First-principles data

r2SCAN+rVV10 run on hydroxylated α-cristobalite SiO2(101) (single silanols, 4.9 OH/nm²), band of the rock of CH3 bonded to Si (mixed with the antisymmetric Si-C stretch of CH3 bonded to Si; the 2nd highest in wavenumber of 3 such; 2 modes per cell) at the reacting site before the step O-SiMe3* + WF6 → O-WF5* + SiMe3F (earlier: SiMe3(NMe2) binds at O-H and loses NMe2 as HNMe2), cell area 1.6 nm² finished: share of the assigned vibration in the band = 58 %
HSE06 run on diamond cubic Si (space group Fd-3m), manganese–gold complex (Mn_i–Au_Si), charge 0, spin 2, about Cs symmetry, nucleus: Si with 3 Si at 2.33 to 2.38 Å, 1 Au at 2.44 Å and 1 Mn at 2.77 Å, 2.77 Å from the atom with the most spin (remark: sensitive to the k-mesh; the isotropic part lacks core polarization) finished: ²⁹Si principal hyperfine coupling constant (smallest in magnitude) = -8.87 MHz, middle principal silicon-29 HFC value by magnitude = -10.1 MHz, largest-magnitude principal component of A(²⁹Si) = -14.9 MHz
r2SCAN on HSE06 geometries run on HfZrO4 (space group Pc), vacancy–magnesium complex (V_O–Mg_Hf), polar orthorhombic phase, Hf and Zr in alternate (001) planes, charge -1, spin 1/2, on the O site with 2 Hf and 1 Zr at a mean 2.11 Å, about C1 symmetry, nucleus: Zr with 7 O at 2.04 to 2.28 Å, 3.54 Å from the atom with the most spin finished: e²qQ/h (⁹¹Zr) = 22.5 MHz, Voronoi spin population of the atom = 0.009 electrons
LAK on r2SCAN geometries run on amorphous oxide with a metal composition of In:Ga:Zn = 5:1:3, O atom (bonded to 4 In; to 3 In without the defect; 2.93 Å from the defect) at an O vacancy holding one H (charge -1; as H on metal; the missing O was bonded to 2 In and 2 Zn; nearest metals In at 1.6 Å, In at 2.0 Å, Zn at 2.1 Å, Zn at 3.2 Å and Zn at 3.5 Å) (remark: such values missed their lab check; a learned potential made the glass; metals trap two of the electrons, and in HSE06 such forms are almost never as stable as charge +1) finished: ¹⁷O quadrupole coupling constant (C_Q) = 1.38 MHz
PBEsol on HSE06 geometries run on baddeleyite-type HfO2, yttrium–tungsten complex (Y_Hf–W_Hf), charge 0, spin 1/2, about C1 symmetry, nucleus: O with 1 W at 2.11 Å and 3 Hf at 2.17 to 2.27 Å, 2.11 Å from the atom with the most spin finished: a_iso(¹⁷O) = 0.26 MHz, uniaxial hyperfine constant b of the oxygen-17 nucleus (A∥ = a + 2b) = -4.86 MHz, eQV_zz/h at the ¹⁷O nucleus = -2.17 MHz, Voronoi spin population of the atom = 0.042 electrons
rev-vdW-DF2 run on a single Bi adatom on bare ZrN(100) (remark: the same calculation in r2SCAN+rVV10 missed its lab check on metal adatoms; the program warned about an electronic state) finished: Ead, free-atom reference (negative for exothermic adsorption) = -3.047 eV
HSE06 ΔSCF on r2SCAN+rVV10 geometries run on bare Ge(100), with buckled dimers (p(2×2)), N atom (bonded to H and 2 Si, and to Ge of the surface) of intact adsorbed SiMe3(NHSiMe3), coverage 0.78 per nm² (remark: its lab check passed, but had no case like this) finished: N 1s BE (vs. E_vac of the adsorbate-free surface, one-point calibration to experiment) = 403.79 eV
r2SCAN on r2SCAN+rVV10 geometries run on bare Ir(111) surface, C atom (in a molecule with no bond to the surface; bonded to 3 H and Si; one of 6 alike) of intact adsorbed SiMe3(NHSiMe3), 0.98 nm⁻² coverage (remark: at best metastable, as a reacted form is lower; the hole is probably overscreened in this small cell) finished: atoms-in-molecules (AIM) charge on C with the core vacancy present and its charge counted = -1.36 e, Bader electrons gained by the adsorbate upon core-hole creation (overestimates the charge transfer) = 0.35
r2SCAN run on CoAl (space group Pm-3m), in shear on (110) along [001], other stresses relaxed (remark: run without spin, though a magnetic state lies lower at the highest stress) finished: length of the most stretched Co–Al bond at 0% shear strain = 2.442 Å, length of the most stretched Co–Al bond at 1.4% shear strain = 2.459 Å, length of the most stretched Co–Al bond at 3.5% shear strain = 2.485 Å, length of the most stretched Co–Al bond at 7% shear strain = 2.534 Å, length of the most stretched Co–Al bond at 10.5% shear strain = 2.588 Å, length of the most stretched Co–Al bond at 14% shear strain = 2.645 Å
PBEsol run on S on the Co site at the Σ11 (113)[1-10] symmetric tilt grain boundary of fluorite-structured CoSi2, solute coverage 1.07 atoms/nm² (remark: not checked against measurements) finished: most-stable-site segregation energy, bulk CoSi2 same-site reference, negative when bound = -0.64 eV
TASK on r2SCAN geometries run on P-4m2 phase of GaAlAs2 with cadmium substituted for 6.25% of its aluminum atoms (6.8×10²⁰ dopants per cm³), chemically ordered alloy, periodic neutral impurities, r2SCAN lattice of the undoped host, spin-orbit coupling neglected (remark: the same calculation in HSE06 missed its lab check) finished: calculated energy gap change due to doping, between the band edges of host character = -0.090 eV
r2SCAN+rVV10 run on Pca2_1 HfO2 (100) slab in vacuum (6 cation layers), polar axis along c, 1×2 supercell, clean surfaces, 2 Al substituting for Hf in the second cation layer, 1 O vacancy, both per 51 Å² supercell (remark: not checked against measurements; the doped film is only metastable) finished: mean doping-induced bond-vector change in cation layer 1 from the dopant-side face = 0.51 Å, mean doping-induced bond-vector change in cation layer 2 from the dopant-side face = 0.56 Å, mean doping-induced bond-vector change in cation layer 3 from the dopant-side face = 0.12 Å, mean doping-induced bond-vector change in cation layer 4 from the dopant-side face = 0.05 Å, mean doping-induced bond-vector change in cation layer 5 from the dopant-side face = 0.03 Å, mean doping-induced bond-vector change in cation layer 6 from the dopant-side face = 0.01 Å
RPBE//rev-vdW-DF2 run on atomic H adsorbate on Al-terminated RuAl(100) with a preadsorbed H density of 20.5 per nm², surface cell area 1.07 nm² (remark: the same calculation in rev-vdW-DF2 missed its lab check on clean surfaces) finished: formation energy relative to H2(g) = 0.03 eV, ΔΔE_ads vs. clean surface (positive = weaker binding) = 0.20 eV
r2SCAN+rVV10 run on (0001) face of beta-Si3N4 bearing 6.0 OH and 6.0 NH species per square nanometre, C atom (bonded to 3 H and C; C-C 1.53 Å; one of 2 alike) of intact adsorbed AlEt3, 0.67 nm⁻² coverage (remark: the surface is metastable, as it has a lower form) finished: C-H bond distance = 1.09 Å, Δz above the uppermost heavy atom of the adsorbate-free surface = 3.7 Å
HSE06+D3(BJ)//r2SCAN+rVV10 run on Al_n (n = 2) on bare rutile-phase TiO2(110), without surface reaction (remark: the same calculation in r2SCAN+rVV10 missed its lab check; an atom lies within the surface; the lowest form lies wholly beneath the top layer; the two forms lie at unlike depths, so it's no preference of shape; the program warned about an electronic state; depends on the slab's thickness) finished: E(heaped or upright) − E(flat-lying) = 4.64 eV
optB88-vdW on rev-vdW-DF2 geometries run on clean nickel (111) surface, ordered monolayer of the thiol C18H38S (R-SH → RS* + ½ H2, R = octadecyl), 5.5 × 10¹⁴ molecules/cm², 2 per cell (remark: not checked against measurements; uncertain by about 0.2 μB) finished: ΔM_spin of the FM slab upon adsorption = -0.3 μB per molecule
BEEF-vdW on rev-vdW-DF2 geometries run on clean cobalt (0001) surface, ordered monolayer of the alcohol C12H26O (R-OH → RO* + ½ H2, R = dodecyl), 5.44 × 10¹⁴ molecules/cm², 2 per cell (remark: not checked against measurements) finished: reaction energy per molecule relative to the uncoated surface and gas-phase molecules (negative = favorable) = -1.01 eV, surface work function prior to functionalisation = 5.14 eV
HSE06 run on zinc-blende SiGe (space group F-43m), substitutional tungsten impurity at the silicon site (W_Si), an ordered alloy, charge 0, spin 1, about Td symmetry, nucleus: Ge with 3 Si at 2.40 Å and 1 W at 2.49 Å, 2.49 Å from the atom with the most spin, mean of 4 alike (remark: the isotropic part lacks core polarization) finished: ⁷³Ge principal hyperfine coupling constant of smallest magnitude = 15.1 MHz, principal HFCC A(⁷³Ge), intermediate in magnitude = 15.1 MHz, germanium-73 hyperfine interaction along the principal axis of strongest coupling = 17.7 MHz
r2SCAN on HSE06 geometries run on m-ZrO2, niobium–lanthanum complex (Nb_Zr–La_Zr), charge -1, spin 1/2, about C1 symmetry, nucleus: Nb with 7 O at 1.98 to 2.29 Å, part of the defect and with the most spin finished: Voronoi spin population of the atom = 0.714 electrons
r2SCAN run on N-on-O substitutional defect near the amorphous HfO2/amorphous SiO2 heterointerface, distance to interface 1 = 0.7 Å, in a-HfO2, nearest neighbors 1 × Hf, 1 × Si (remark: one site in one model; not converged with the cell's size; the same calculation in HSE06 missed its lab check) finished: effective U for charge state +1 = 0.51 eV
LAK on r2SCAN geometries run on amorphous Ga-Zn oxide (Ga:Zn = 1:2), O atom (bonded to 1 Ga and 3 Zn; 3.90 Å from the defect) at an O vacancy holding one H (charge -1; as H on metal; the missing O was bonded to 1 Ga and 3 Zn; nearest metals Zn at 1.7 Å, Ga at 1.9 Å, Zn at 1.9 Å, Zn at 2.0 Å and Zn at 3.5 Å) (remark: such values missed their lab check; a learned potential made the glass; it may ionize in a larger cell; metals trap two of the electrons, and in HSE06 such forms are almost never as stable as charge +1) finished: ¹⁷O quadrupole coupling constant (C_Q) = 2.48 MHz
r2SCAN run on AlAs (space group F-43m), boron on the aluminum sublattice at the Al-core 30° Shockley partial dislocation, Burgers vector 1/6⟨112⟩, line along ⟨110⟩, glide plane (111), core structure: glide set, with its core atoms paired along the line, one defect per 16.1 Å of line finished: dNN(B) at the dislocation core, q = 0 = 2.12 Å, Loewdin partial charge of the boron atom at the dislocation core, for overall defect charge 0 = -0.51 e, distance from the dislocation core center to the most stable site, q = 0 = 0.6 Å, excess Voronoi volume, in the undecorated dislocation core, of the lowest-energy site for defect charge 0 = 1.9 %
HSE06-D3(BJ) on r2SCAN+rVV10 geometries run on bilayer of GaSe-type Ga2SeTe (Te-Ga-Ga-Se from the bottom) on ZrSe2 in AbC CaaC stacking, stacking listed bottom to top, anions in uppercase, layers strained to a common in-plane lattice constant (remark: not checked against measurements; sensitive to the layer spacing, which this method didn't relax) finished: energy relative to AbC AbbA stacking = 139.94 meV per unit cell
RPBE on rescaled rev-vdW-DF2 geometries run on one Rh atom replacing one Si atom 4.5 Å under the Si-terminated (011) face of IrSi, lattice parameters b < a < c (remark: the same calculation in rev-vdW-DF2 missed its lab check on pure metals; a whole plane shifted sideways, so it may depend on the slab's size) finished: Rh-for-Si substitution energy vs. solid rhodium and silicon = 2.90 eV